DFT results

Rb2LiYI6 [Fm-3m, #225], (100) surface by r2SCAN (remark: perhaps lowered by a distortion) => surface energy σ 0.13 J/m^2
LaPd3Pt2 [Cmmm, #65], (021) surface by r2SCAN => surface energy σ 1.58 J/m^2
In2Se5 [C2/m, #12], (10-1) surface by r²SCAN+rVV10 (remark: perhaps lowered by a distortion) => surface energy σ 0.17 J/m^2
Cu2ZnSnTe2Se2 [C2, #5], (22-1) surface by r²SCAN+rVV10 => surface energy σ 0.49 J/m^2
ScWN3 [C2/c, #15], (22-1) surface by r2SCAN => surface energy σ 1.37 J/m^2
Ac3Pt5 [P-62m], (11-21) surface by r2SCAN => surface energy σ 0.96 J/m^2
Zr3P [P4_2/n, #86], (111) surface by r2SCAN => surface energy σ 1.87 J/m^2
Ca2Pd3Cu [R-3m, #166], (20-25) surface by r2SCAN => surface energy σ 1.15 J/m^2
A15 V3As [Pm-3n, #223], (111) surface by PBEsol => surface energy σ 2.64 J/m^2
CaBiS2I [C2/m], (101) surface by r2SCAN => surface energy σ 0.24 J/m^2
WMo2O6 [P4_2/mnm, #136], (100) surface by r²SCAN+U+rVV10 => surface energy σ 1.80 J/m^2
Sr3CoN3 [P6_3/m, #176], (10-11) surface by r2SCAN => surface energy σ 0.88 J/m^2